DFT results

Formula; Case; Theory; ΔE_m for 3D migration [eV]
fluorite-type calcium difluoride; diffusion of interstitial Ta, +2 charge state, unpaired electrons: 1; HSE06; 2.97